Computed values

PET-OMat-S+D3(BJ) (machine-learned potential) predicts that perovskite rubidium trifluoromanganate (Pm-3m) (remark: not the ground state) has an average volume per atom of 16 Å3/atom.

GGA-PBEsol predicts that 4H-GeC (P63mc) has an average volume per atom of 12 Å3/atom.

r²SCAN predicts that ScPdIn2 (C2/m) has an average volume per atom of 20 Å3/atom.

SevenNet-l3i5 (machine-learned potential) predicts that Rh3Sn (I4/mmm) has an average volume per atom of 16 Å3/atom.

r²SCAN gives TiNb5CoNi5 (Imm2) an average volume per atom of 14 Å3/atom.

GGA-PBEsol predicts that MgSc5CuNi5 (Cm) has an average volume per atom of 15 Å3/atom.

GGA-PBEsol predicts that TaMoIr3Co3 (Amm2) has an average volume per atom of 13 Å3/atom.

PET-OMat-S (machine-learned potential) gives Pb5Se4Te (I4/mmm) an average volume per atom of 31 Å3/atom.

HSE06+D3 predicts that InSb5Te9 (Cm) has an average volume per atom of 32 Å3/atom.

MACE-MPA-0 (machine-learned potential) gives CsRbLi2Mo2O8 (P3) an average volume per atom of 20 Å3/atom.

r²SCAN predicts that VRu3Ge2 (P4/mmm) has an average volume per atom of 14 Å3/atom.

PET-OMat-S (machine-learned potential) predicts that NbAu (P4/mmm) has an average volume per atom of 18 Å3/atom.